Simulation summary

Calculations on Y6AsS5 (C2/m) with r2SCAN yield a ρλ along the worst axis of 13.8 ×10⁻¹⁶ Ω m².

Calculations on NiPt8Au2 (C2/m, no. 12) with r2SCAN yield a ρλ along the worst axis of 16.9 ×10⁻¹⁶ Ω m² and a transport spin polarisation of 21 %.

Calculations on Ti11Rh4Pd9 (Cmmm, no. 65) with r2SCAN yield a ρλ along the worst axis of 32.2 ×10⁻¹⁶ Ω m².

With r2SCAN, we obtain for CaCuZn2 (Cmcm, no. 63) a ρλ along the worst axis of 25.3 ×10⁻¹⁶ Ω m².

With r2SCAN, we obtain for SrIrGa (C2/m, no. 12) a ρλ along the worst axis of 34.2 ×10⁻¹⁶ Ω m².

Calculations on CrNi3Rh12 (P4/mmm) with r2SCAN yield a ρλ along the worst axis of 7.42 ×10⁻¹⁶ Ω m² and a transport spin polarisation of -28 %.

Calculations on Ag2Pt3O8 (C2/m) with r2SCAN yield a ρλ along the worst axis of 255 ×10⁻¹⁶ Ω m² and a transport spin polarisation of -95 %.

With r2SCAN, we obtain for CaPd2Al (P63/mmc, no. 194) a ρλ along the worst axis of 14.9 ×10⁻¹⁶ Ω m².

Calculations on BaRu4B4 (P42/n, no. 86) with r2SCAN yield a ρλ along the worst axis of 23.9 ×10⁻¹⁶ Ω m².

Calculations on Mg3IrPd2Ga3 (P-62m, no. 189) with r2SCAN yield a ρλ along the worst axis of 17.5 ×10⁻¹⁶ Ω m².

Calculations on Ta3GaC (Cmcm, no. 63) with r2SCAN yield a ρλ along the worst axis of 31.1 ×10⁻¹⁶ Ω m².

With r2SCAN+rVV10, we obtain for Y3SbP (Pnma) a ρλ along the worst axis of 73.8 ×10⁻¹⁶ Ω m² and a transport spin polarisation of -1 %.

Calculations on Mg12In5Ga2 (C2/m) with r2SCAN yield a ρλ along the worst axis of 21.0 ×10⁻¹⁶ Ω m².

With r2SCAN, we obtain for Ir2B3 (C2/m, no. 12) a ρλ along the worst axis of 21.7 ×10⁻¹⁶ Ω m².

Calculations on Sc5IrPt4 (P4/mmm) with r2SCAN yield a ρλ along the worst axis of 12.3 ×10⁻¹⁶ Ω m² and a transport spin polarisation of 7 %.

Calculations on YThPt6 (P4/mmm, no. 123) with r2SCAN yield a ρλ along the worst axis of 24.0 ×10⁻¹⁶ Ω m².

With r2SCAN, we obtain for NiPt2Sn4 (C2/m, no. 12) a ρλ along the worst axis of 18.1 ×10⁻¹⁶ Ω m².

With r2SCAN, we obtain for Sc3Ga4Al2 (C2/m, no. 12) a ρλ along the worst axis of 24.1 ×10⁻¹⁶ Ω m².

With r2SCAN, we obtain for Nb4GeC2Sb (P-6m2, no. 187) a ρλ along the worst axis of 12.9 ×10⁻¹⁶ Ω m².

Calculations on Ca8Al3 (P-1, no. 2) with r2SCAN yield a ρλ along the worst axis of 62.8 ×10⁻¹⁶ Ω m² and a transport spin polarisation of 0.0 %.

With r2SCAN, we obtain for Sr3Pd4Zn2 (C2/m, no. 12) a ρλ along the worst axis of 32.4 ×10⁻¹⁶ Ω m².

Calculations on Ni2MnRhO6 (R3, no. 146) with r2SCAN+U yield a ρλ along the worst axis of 46.0 ×10⁻¹⁶ Ω m² and a transport spin polarisation of 100 %.

Calculations on PuGa4 (Imma, no. 74) with r2SCAN yield a ρλ along the worst axis of 41.5 ×10⁻¹⁶ Ω m².

With r2SCAN, we obtain for NbMnGe (Pnma, no. 62) a ρλ along the worst axis of 26.0 ×10⁻¹⁶ Ω m² and a transport spin polarisation of -12 %.

Calculations on La2NiPt (Amm2, no. 38) with r2SCAN yield a ρλ along the worst axis of 16.9 ×10⁻¹⁶ Ω m².

With r2SCAN, we obtain for Y2Ir3AuGe4 (P-4m2, no. 115) a ρλ along the worst axis of 59.2 ×10⁻¹⁶ Ω m².

Calculations on Au2CuAl (P4/mmm, no. 123) with r2SCAN yield a ρλ along the worst axis of 10.5 ×10⁻¹⁶ Ω m².

With r2SCAN, we obtain for Ti5ZnGa3 (P63/mcm, no. 193) a ρλ along the worst axis of 48.0 ×10⁻¹⁶ Ω m².

With r2SCAN, we obtain for Ti2Pd2Cu2GaAl (P-4m2, no. 115) a ρλ along the worst axis of 18.0 ×10⁻¹⁶ Ω m².

With r2SCAN, we obtain for NaYbS2 (R-3m, no. 166) a ρλ along the worst axis of 369 ×10⁻¹⁶ Ω m².

With r2SCAN, we obtain for Y3ZnGa3Sn2 (P-62m, no. 189) a ρλ along the worst axis of 27.8 ×10⁻¹⁶ Ω m².

With r2SCAN, we obtain for Cu3Zn (P63/mmc, no. 194) a ρλ along the worst axis of 9.00 ×10⁻¹⁶ Ω m².